* the reaction H2O* + Cl* → HCl* + OH* on Mo(321): r2SCAN+rVV10//rev-vdW-DF2 (remark: not checked against measurements) reaction energy with each species adsorbed separately 1.09 eV
* the reaction RuF2* → RuF* + F* on Ru(0001): optB88-vdW//rev-vdW-DF2 (remark: this method puts whole depositions too far uphill) reaction energy with each species adsorbed separately -0.41 eV